Calculated properties

With PET-OMat-S (machine-learned potential), we obtain for AlCa₆Zn in I4/mmm, no. 139 a C44 of 18.15 GPa, a Voigt-Reuss-Hill Poisson ratio ν_VRH of 0.217, an aggregate compressional wave velocity V_P of 4.530 km s⁻¹, a v_t (polycrystal) of 2.723 km s⁻¹ and a Debye temperature from elastic constants of 277.4 K.

With r2SCAN meta-GGA, we obtain for neutral antisite Mg on the Ba sublattice (13-fold site) in Ba₄InMg in P4/mmm, no. 123 (24-atom supercell, referenced to the pure elements) an energy of formation of 0.9 eV.

Calculations on Co₄PdSc₅ in P4/mmm, no. 123 with vdW-DF2 yield a density of states within about 0.2 eV of the Fermi energy of 0.640 states/eV per atom.

Calculations on Al at the N position in silver tetracyanoborate (AgBC₄N₄) in P-43m, no. 215 (1/16 substitution) with HSE06 hybrid DFT yield a ΔE_sub of 4.0 eV.

With r2SCAN meta-GGA, we obtain for a neutral Cl-site vacancy in Cl₂Cs₂F₄Hf in C2/m, no. 12 (36-atom simulation cell) a total spin magnetic moment of the cell of 1 μ_B.

Calculations on the (110) surface plane of InRuScZr in P4mm, no. 99 (thickness t = 9.1 Å) with r2SCAN meta-GGA yield a surface energy σ of 1.6 J m-2.

Calculations on a neutral Ca-site vacancy (site 5 of 5) in Ca₅MnP₄ in Cm, no. 8 (30-atom supercell, referenced to the pure elements) with PET-OMat-S (machine-learned potential) (remark: not the ground state) yield an energy of formation of 2.7 eV.

Calculations on the (110) surface of ScPdCuSn in F-43m (4.5 Å film) with BLYP yield a calculated band gap of 0.0 eV.

Calculations on Rb3CrO8 in I-42m with r2SCAN meta-GGA yield a maximum atom-resolved spin moment of 1.123 μ_B.

With r2SCAN meta-GGA, we obtain for Se at the O position in La₂OS₂ in Ibam, no. 72 (1/6 substitution) a ΔE_sub of 4.9 eV.

With optPBE-vdW, we obtain for As₂La₃S in P-3m1, no. 164 a density of states within about 0.2 eV of the Fermi energy of 0.357 states/eV per atom.

Calculations on the (11-20) surface of Mg4IrRhGe2 in P-6m2 (4.3 Å film) with GGA-PBEsol yield a surface energy σ of 1.3 J m-2.

Calculations on the (110) surface plane of AlFeMnV in F-43m, no. 216 (thickness t = 6.0 Å) with PBEsol+DMFT yield a maximum PM-phase persistent d-shell moment of 2.947 μ_B and a largest instantaneous d-shell magnetic moment of 3.249 μ_B.

Experimentally, GeSb4Te7 (amorphous) has an optical gap of 0.5 eV (film, optical transmission). With PBE0, we obtain for hexagonal GST-147 in P-3m1, no. 164 a calculated largest energy gap near the Fermi level of 0.928 eV and a calculated gap between the highest occupied and lowest unoccupied levels of 0.928 eV.

When BN (P63/mmc) is measured, the band gap is 5.9 eV (h-BN, approximate). With r²SCANh, we obtain for h-boron nitride a calculated band gap of 5.5 eV.

Calculations on V substituting for Ti in LiNbO3-type MgTiO3 in R3c (1 in 8) with r2SCAN meta-GGA yield an a of 5.061 Å, a c-axis length of 13.71 Å, an average distance from the impurity site to the 3 nearest atoms of 1.841 Å and a change in average atomic volume of -0.441 %.

With GGA-PBEsol, we obtain for Cu at the Mo position in β-Mn-type Al₂CMo₃ (1/12 substitution) a density of states within about 0.4 eV of the Fermi energy of 0.559 states/eV per atom.

With DFT-LDA, we obtain for the (100) surface of Ni2ZrGe2 in P4/nmm (5.7 Å film) (remark: doubtful: it includes the strain energy of another functional's geometry) a surface energy σ of 1.8 J m-2.

Calculations on Bi₂CsO₅Rb in P1, no. 1 with PBEsol+D3(BJ) (remark: doubtful) yield a CBM effective mass of 1.44 m₀.

With r2SCAN meta-GGA, we obtain for InGaAlP3 in Cc a volume of 22 Å3/atom.

Calculations on the (010) surface plane of ordered Cd₀.₂Hg₀.₈Se₀.₂Te₀.₈ in Imm2, no. 44 (thickness t = 9.1 Å) with HSE06 hybrid DFT yield an ionization potential of 5.5 eV.

With r2SCAN meta-GGA, we obtain for Mo at the Nb position in Nb₃O₆Zr in R-3, no. 148 (1/12 substitution) a total spin magnetic moment of the cell of 1 μ_B and a maximum atom-resolved spin moment of 0.634 μ_B.

Calculations on a neutral Ni vacancy in ScNiF5 in C2/c (28-atom cell) with DSH (remark: not the ground state; doubtful: the run may have ended in a false, metastable or unconverged electronic or spin state) yield a calculated largest energy gap near the Fermi level of 4.630 eV, a calculated gap between the highest occupied and lowest unoccupied levels of 4.630 eV, a total spin magnetic moment of the cell of 4 μ_B and a maximum atom-resolved spin moment of 1.855 μ_B.

Calculations on the (100) surface plane of La₄ScY₄ in I4/mmm, no. 139 (thickness t = 10.6 Å) with vdW-DF3-opt1 (remark: doubtful: it includes the strain energy of another functional's geometry) yield a surface energy σ of 1.1 J m-2.